Computed values

When RbAg$_2$TaBr$_8$ (P$\bar{1}$, no. 2) is calculated with r2SCAN+rVV10, the electrons per atom (filled shells, Rb 4p) is 6.0, the band centre from the valence band top (filled shells, Rb 4p) is -10.42 eV, the electrons per atom (filled shells, Ag 4d) is 9.9, the band centre from the valence band top (filled shells, Ag 4d) is -2.64 eV, the electrons per atom (filled shells, Ta 5d) is 3.4 and the electrons per atom (filled shells, Br 4p) is 5.4.

When ScZrSe$_3$ (C2/m, no. 12) is calculated with r2SCAN, the electrons per atom (filled shells, Sc 3d) is 1.8, the electrons per atom (filled shells, Zr 4d) is 2.8, the electrons per atom (filled shells, Se 4p) is 4.6 and the band centre from the Fermi level (filled shells, Se 4p) is -3.95 eV.

We ran r2SCAN+rVV10 on SrCaCdBiAs (Cmc2$_1$, no. 36) and found that its electrons per atom (filled shells, Cd 4d) is 10, its band centre from the valence band top (filled shells, Cd 4d) is -9.25 eV, its electrons per atom (filled shells, Bi 6s) is 1.8, its band centre from the valence band top (filled shells, Bi 6s) is -10.86 eV, its electrons per atom (filled shells, Bi 6p) is 4.7 and its band centre from the valence band top (filled shells, Bi 6p) is -2.05 eV.

We ran r2SCAN on Ca$_3$Mg$_2$In (P4/mmm, no. 123) and found that its electrons per atom (filled shells, In 5s) is 1.7, its band centre from the Fermi level (filled shells, In 5s) is -5.11 eV, its electrons per atom (filled shells, In 5p) is 3.1 and its band centre from the Fermi level (filled shells, In 5p) is -1.37 eV.

When TaCoRuIr (Pmmm) is calculated with r2SCAN, the electrons per atom (filled shells, Ir 5d) is 7.9 and the band centre from the Fermi level (filled shells, Ir 5d) is -3.47 eV.

We ran r2SCAN on Np2Rh2In (P4/mbm) and found that its electrons per atom (filled shells, In 5s) is 1.1, its band centre from the Fermi level (filled shells, In 5s) is -5.80 eV, its electrons per atom (filled shells, In 5p) is 1.8 and its band centre from the Fermi level (filled shells, In 5p) is -2.40 eV.

We ran r2SCAN on Ca2AgAtO6 (R3) and found that its electrons per atom (filled shells, Ag 4d) is 9.7, its band centre from the Fermi level (filled shells, Ag 4d) is -2.11 eV, its electrons per atom (filled shells, At 6p) is 1.6, its band centre from the Fermi level (filled shells, At 6p) is -6.20 eV, its electrons per atom (filled shells, O 2p) is 5.0 and its band centre from the Fermi level (filled shells, O 2p) is -2.72 eV.

When Ba$_3$PtIn (C2/m, no. 12) is calculated with r2SCAN, the electrons per atom (filled shells, In 5p) is 2.8 and the band centre from the Fermi level (filled shells, In 5p) is -0.80 eV.

When Ba$_2$GaTeS$_5$ (Cmc2$_1$, no. 36) is calculated with r2SCAN+rVV10, the electrons per atom (filled shells, Ba 5p) is 6.0, the band centre from the Fermi level (filled shells, Ba 5p) is -13.22 eV, the electrons per atom (filled shells, Ga 4s) is 1.0, the band centre from the Fermi level (filled shells, Ga 4s) is -8.26 eV, the electrons per atom (filled shells, Ga 4p) is 1.7 and the electrons per atom (filled shells, Te 5s) is 1.9.

When La3Co2Ni7 (R-3m) is calculated with r2SCAN, the electrons per atom (filled shells, La 5d) is 2.6, the band centre from the Fermi level (filled shells, La 5d) is -2.84 eV, the electrons per atom (filled shells, La 4f) is 0.3, the band centre from the Fermi level (filled shells, La 4f) is -1.91 eV, the electrons per atom (filled shells, Co 3d) is 7.8 and the band centre from the Fermi level (filled shells, Co 3d) is -2.39 eV.

We ran r2SCAN+rVV10 on Na$_6$GeI$_8$ (Fm$\bar{3}$m, no. 225) and found that its electrons per atom (filled shells, Ge 4s) is 2.0, its band centre from the valence band top (filled shells, Ge 4s) is -6.22 eV, its electrons per atom (filled shells, Ge 4p) is 1.8, its electrons per atom (filled shells, I 5p) is 5.6 and its band centre from the valence band top (filled shells, I 5p) is -1.54 eV.

When ThOsSi$_3$ (I4mm, no. 107) is calculated with r2SCAN, the electrons per atom (filled shells, Th 6d) is 2.7, the band centre from the Fermi level (filled shells, Th 6d) is -3.69 eV, the electrons per atom (filled shells, Th 5f) is 0.6, the band centre from the Fermi level (filled shells, Th 5f) is -2.05 eV, the electrons per atom (filled shells, Os 5d) is 7.3 and the band centre from the Fermi level (filled shells, Os 5d) is -3.23 eV.

When KYHP$_3$O$_{10}$ (P$\bar{1}$, no. 2) is calculated with r2SCAN, the electrons per atom (filled shells, P 3p) is 1.1, the band centre from the valence band top (filled shells, P 3p) is -5.28 eV, the electrons per atom (filled shells, O 2p) is 5.0 and the band centre from the valence band top (filled shells, O 2p) is -2.69 eV.

We ran r2SCAN on gamma-Ag$_2$WO$_4$ and found that its electrons per atom (filled shells, Ag 4d) is 9.9, its band centre from the valence band top (filled shells, Ag 4d) is -1.45 eV, its electrons per atom (filled shells, W 5d) is 3.2, its band centre from the valence band top (filled shells, W 5d) is -4.86 eV, its electrons per atom (filled shells, O 2p) is 4.9 and its band centre from the valence band top (filled shells, O 2p) is -3.52 eV.

When V$_4$Cr$_3$Al (P4/mmm, no. 123) is calculated with r2SCAN, the electrons per atom (filled shells, V 3d) is 3.9, the band centre from the Fermi level (filled shells, V 3d) is -1.63 eV, the electrons per atom (filled shells, Cr 3d) is 5.2, the band centre from the Fermi level (filled shells, Cr 3d) is -1.67 eV, the electrons per atom (filled shells, Al 3p) is 2.6 and the band centre from the Fermi level (filled shells, Al 3p) is -2.73 eV.

When TaV$_5$W$_6$ (Immm, no. 71) is calculated with r2SCAN, the electrons per atom (filled shells, Ta 5d) is 4.1, the band centre from the Fermi level (filled shells, Ta 5d) is -2.33 eV, the electrons per atom (filled shells, V 3d) is 3.9, the band centre from the Fermi level (filled shells, V 3d) is -1.57 eV, the electrons per atom (filled shells, W 5d) is 5.0 and the band centre from the Fermi level (filled shells, W 5d) is -2.16 eV.

When Nb$_4$SiB (P4/mcc, no. 124) is calculated with r2SCAN, the electrons per atom (filled shells, Nb 4d) is 4.2, the band centre from the Fermi level (filled shells, Nb 4d) is -2.30 eV, the electrons per atom (filled shells, Si 3p) is 2.8, the band centre from the Fermi level (filled shells, Si 3p) is -3.82 eV, the electrons per atom (filled shells, B 2p) is 2.5 and the band centre from the Fermi level (filled shells, B 2p) is -3.10 eV.

We ran r2SCAN+U on Ni(NO3)2 (R-3) and found that its electrons per atom (filled shells, Ni 3d) is 8.2, its band centre from the valence band top (filled shells, Ni 3d) is -2.82 eV, its electrons per atom (filled shells, N 2p) is 1.8, its band centre from the valence band top (filled shells, N 2p) is -8.15 eV, its electrons per atom (filled shells, O 2p) is 4.5 and its band centre from the valence band top (filled shells, O 2p) is -3.67 eV.

When C$_{15}$H$_{18}$N$_4$O$_3$ (P2$_1$, no. 4) is calculated with r2SCAN+rVV10, the electrons per atom (filled shells, C 2p) is 2.8, the band centre from the valence band top (filled shells, C 2p) is -5.50 eV, the electrons per atom (filled shells, H 1s) is 0.7, the band centre from the valence band top (filled shells, H 1s) is -5.61 eV, the electrons per atom (filled shells, O 2p) is 4.3 and the band centre from the valence band top (filled shells, O 2p) is -4.17 eV.

When LaYO$_2$(O$_2$) (Cm, no. 8) is calculated with r2SCAN, the electrons per atom (filled shells, La 5d) is 1.1, the band centre from the valence band top (filled shells, La 5d) is -2.47 eV, the electrons per atom (filled shells, La 4f) is 0.2, the band centre from the valence band top (filled shells, La 4f) is -1.46 eV, the electrons per atom (filled shells, Y 4d) is 1.1 and the band centre from the valence band top (filled shells, Y 4d) is -2.20 eV.

When NaU$_3$O$_8$ (P$\bar{6}$2m, no. 189) is calculated with r2SCAN+U, the electrons per atom (filled shells, U 6d) is 1.5, the band centre from the valence band top (filled shells, U 6d) is -4.06 eV, the electrons per atom (filled shells, U 5f) is 2.5, the band centre from the valence band top (filled shells, U 5f) is -1.73 eV, the electrons per atom (filled shells, O 2p) is 4.6 and the band centre from the valence band top (filled shells, O 2p) is -3.00 eV.

When TiNb$_2$Te$_4$ (C2/m, no. 12) is calculated with r2SCAN, the electrons per atom (filled shells, Te 5p) is 4.3 and the band centre from the Fermi level (filled shells, Te 5p) is -3.49 eV.

When LaPdGa3 (I-4m2) is calculated with r2SCAN, the electrons per atom (filled shells, La 5d) is 2.1, the band centre from the Fermi level (filled shells, La 5d) is -2.20 eV, the electrons per atom (filled shells, La 4f) is 0.1, the band centre from the Fermi level (filled shells, La 4f) is -1.72 eV, the electrons per atom (filled shells, Pd 4d) is 9.3 and the band centre from the Fermi level (filled shells, Pd 4d) is -3.08 eV.

When Y$_2$CoCuGe$_4$ (Amm2, no. 38) is calculated with r2SCAN, the electrons per atom (filled shells, Y 4d) is 2.2, the band centre from the Fermi level (filled shells, Y 4d) is -2.73 eV, the electrons per atom (filled shells, Co 3d) is 8.0, the band centre from the Fermi level (filled shells, Co 3d) is -1.68 eV, the electrons per atom (filled shells, Cu 3d) is 9.7 and the band centre from the Fermi level (filled shells, Cu 3d) is -3.88 eV.

When V$_3$FeAs$_4$ (Pm, no. 6) is calculated with r2SCAN, the electrons per atom (filled shells, As 4p) is 3.8 and the band centre from the Fermi level (filled shells, As 4p) is -3.67 eV.

When La2GaBi (Cmcm) is calculated with r2SCAN+rVV10, the electrons per atom (filled shells, La 5d) is 2.0, the electrons per atom (filled shells, La 4f) is 0.1, the band centre from the Fermi level (filled shells, La 4f) is -1.23 eV, the electrons per atom (filled shells, Ga 4s) is 1.2, the band centre from the Fermi level (filled shells, Ga 4s) is -5.61 eV and the electrons per atom (filled shells, Ga 4p) is 2.2.

We ran r2SCAN on Sc$_4$AsSe$_2$S (P2/m, no. 10) and found that its electrons per atom (filled shells, Sc 3d) is 1.9, its band centre from the Fermi level (filled shells, Sc 3d) is -3.33 eV, its electrons per atom (filled shells, As 4s) is 1.5, its band centre from the Fermi level (filled shells, As 4s) is -11.88 eV, its electrons per atom (filled shells, As 4p) is 4.1 and its band centre from the Fermi level (filled shells, As 4p) is -3.66 eV.

We ran r2SCAN on Y4HfIn5 (P4/mmm) and found that its electrons per atom (filled shells, In 5p) is 2.2 and its band centre from the Fermi level (filled shells, In 5p) is -2.47 eV.

We ran r2SCAN on Hf2GeSb (P63/mmc) and found that its electrons per atom (filled shells, Sb 5s) is 1.5, its band centre from the Fermi level (filled shells, Sb 5s) is -9.84 eV, its electrons per atom (filled shells, Sb 5p) is 3.6 and its band centre from the Fermi level (filled shells, Sb 5p) is -3.10 eV.

When Cs$_3$Ce$_2$AgSe$_6$ (C2/m, no. 12) is calculated with r2SCAN+rVV10, the electrons per atom (filled shells, Cs 5p) is 6.0, the band centre from the valence band top (filled shells, Cs 5p) is -8.47 eV, the electrons per atom (filled shells, Ag 4d) is 9.9, the band centre from the valence band top (filled shells, Ag 4d) is -2.69 eV, the electrons per atom (filled shells, Ce 5d) is 2.1 and the electrons per atom (filled shells, Ce 4f) is 1.0.

We ran r2SCAN on YAg4Ga2 (Cmmm) and found that its electrons per atom (filled shells, Y 4d) is 2.0, its band centre from the Fermi level (filled shells, Y 4d) is -2.05 eV, its electrons per atom (filled shells, Ag 4d) is 9.8, its band centre from the Fermi level (filled shells, Ag 4d) is -5.00 eV, its electrons per atom (filled shells, Ga 4s) is 1.2 and its band centre from the Fermi level (filled shells, Ga 4s) is -7.03 eV.

When Pd$_3$Ag$_4$Au$_4$ (Amm2, no. 38) is calculated with r2SCAN, the electrons per atom (filled shells, Pd 4d) is 9.5, the band centre from the Fermi level (filled shells, Pd 4d) is -2.07 eV, the electrons per atom (filled shells, Ag 4d) is 9.9, the band centre from the Fermi level (filled shells, Ag 4d) is -4.43 eV, the electrons per atom (filled shells, Au 5d) is 9.8 and the band centre from the Fermi level (filled shells, Au 5d) is -3.99 eV.